Within r²SCAN, C15 ThMg2(111) is found to have a surface energy of 1.06 J/m².
Within r²SCAN, ThCo2Sn2(110) (P4/nmm, No. 129) is found to have a surface energy of 1.29 J/m².
The (100) surface of PbAlO(BO3) (Pnma) was studied in r²SCAN, where its surface energy equals 1.02 J/m².
The (130) surface of Sr2MgP2 (Cmc21) was studied in r2SCAN+rVV10, where its surface energy equals 0.85 J/m².
Zr21S8(310) (I4/m, No. 87) was studied in r²SCAN, where its surface energy equals 1.57 J/m².
TlSe-type InGaSe2(100) (I4/mcm, No. 140) was studied in r²SCAN (remark: perhaps lowered by a distortion), where its surface energy equals 0.19 J/m².
Within r²SCAN, Sr2RuNbO6(001) (I4/m, No. 87) is found to have a surface energy of 1.32 J/m².
Within r²SCAN, V4Zn5(310) (I4/mmm, No. 139) is found to have a surface energy of 1.93 J/m².
Within r²SCAN, FeSbO4(010) (Cmmm, No. 65) is found to have a surface energy of 0.60 J/m².
Within r2SCAN+rVV10, BaHgS2(110) (Pmc21, No. 26) is found to have a surface energy of 0.63 J/m².
ZrMoN2(001) (P4/mmm, No. 123) was studied in r²SCAN (remark: perhaps lowered by a distortion), where its surface energy equals 1.50 J/m².
Within r²SCAN, the (113) surface of Os2Si3 (P-4c2) (remark: may be polar) is found to have a surface energy of 2.29 J/m².
Within r2SCAN+U, Pb8Ti8O23(010) (Pm, No. 6) is found to have a surface energy of 0.80 J/m².
Zr3Mn2Ga6(100) (Pmmn, No. 59) was studied in r²SCAN, where its surface energy equals 1.65 J/m².
Within r²SCAN, LiCr2(PO4)3(11-1) (Cc, No. 9) is found to have a surface energy of 0.72 J/m².
ScNi2Si2(001) (I4/mmm, No. 139) (no spin) was studied in r²SCAN, where its surface energy equals 1.93 J/m².
Pt7Cu(211) (Fm-3m, No. 225) was studied in r²SCAN, where its surface energy equals 1.98 J/m².
The (120) surface of Rb3AuSn4 (Pmmn) was studied in r²SCAN (remark: may be polar), where its surface energy equals 0.27 J/m².
Within r²SCAN, the (110) surface of Ti6Fe7Al16 (Fm-3m) is found to have a surface energy of 1.85 J/m².
Th3Bi2N2(40-1) (C2/m, No. 12) was studied in r²SCAN, where its surface energy equals 0.70 J/m².
Within r2SCAN+rVV10, AgCu2SbTe4(211) (I-4, No. 82) is found to have a surface energy of 0.42 J/m².
Pb2SeS(11-26) (R-3m, No. 166) was studied in r2SCAN+rVV10, where its surface energy equals 0.47 J/m².
BaCd4Ge3(101) (P4/mmm, No. 123) was studied in r²SCAN, where its surface energy equals 0.62 J/m².
Ag2ZnGeTe4(101) (I-4, No. 82) was studied in r²SCAN, where its surface energy equals 0.29 J/m².
Within r²SCAN, B2 HfCo(211) (Pm-3m, No. 221) is found to have a surface energy of 2.46 J/m².
Within r²SCAN, the (010) surface of MgMoO4 (P-1) is found to have a surface energy of 0.58 J/m².
Within r²SCAN, W5Mn4Ru(102) (P4/mmm, No. 123) is found to have a surface energy of 2.75 J/m².
Within r²SCAN, NdCo12B6(40-41) (R-3m, No. 166) is found to have a surface energy of 2.70 J/m².
MgZr4O9(601) (C2/m, No. 12) was studied in r²SCAN (remark: may be polar), where its surface energy equals 1.38 J/m².
α-Li2O(111) was studied in r²SCAN, where its surface energy equals 0.66 J/m².
Within r²SCAN, SC16 GaAs(111) (Pa-3, No. 205) is found to have a surface energy of 0.65 J/m². Measurements on GaAs (zinc-blende, F-43m) find a surface energy of 0.86 J/m² ((110) face).
CuBeGaSe3(010) (Cm, No. 8) was studied in r²SCAN, where its surface energy equals 0.41 J/m².